Computed values

- chalcopyrite silver gallium ditelluride: a fit to the RPA's screening (on r2SCAN's bands) inverse range of the screening 1.16 Å⁻¹
- CsMg4Sb2P [#123]: HSE06 calculated least direct gap 1.35 eV
- Ho6NpO12 [#148]: Boltzmann equation in r2SCAN share of the lattice thermal conductivity that is tunnelling between modes at 300 K by the Boltzmann equation in r2SCAN 9.04 %, mean width of the phonons, as a share of their frequency, at 300 K by the Boltzmann equation in r2SCAN 1.97 %
- TlPb2Se3 [#71]: r2SCAN+rVV10 bulk modulus 50 GPa
- Cu2CdGeTe2S2 [#31]: r2SCAN net magnetic moment 0.00 μB/atom
- AgAsO2 [#5]: DD-RSH-CAM with spin-orbit coupling calculated band gap 4.80 eV
- CuCoS4 [P21/c]: r2SCAN (remark: the magnetic order is undecided) net magnetic moment 0.07 μB/atom
- MgBeSi2P4 [#82]: perturbation theory (r2SCAN) electronic permittivity, as AMSET was given it 8.3
- dipotassium trisulfide (K2S3) [#36], (001) surface: r2SCAN surface energy 0.20 J/m2
- Bi5CuS8 [#5]: r2SCAN+rVV10 volume 24.2 Å³/atom
- GeSi7 [P-43m]: r2SCAN share of the positive part of the expansion at 300 K that modes with a negative Grüneisen parameter cancel, by r2SCAN 18 %, mean linear thermal expansion at 300 K in the full quasi-harmonic approximation by r2SCAN 3.4 10⁻⁶/K
- LaNiAl6 [#123]: r2SCAN density 4.02 g/cm³, energy above competing phases -12 meV/atom, cohesive energy 4.23 eV/atom, states at Fermi level 0.22 per eV per atom